First-principles data

## HfRu2Ga (P4/mmm)
r2SCAN results
volume per atom: 15 Å³ per atom

## VF2Cl2 (P2/c), at 4.5 GPa
HSE06+D3(BJ) results
volume per atom: 16 Å³ per atom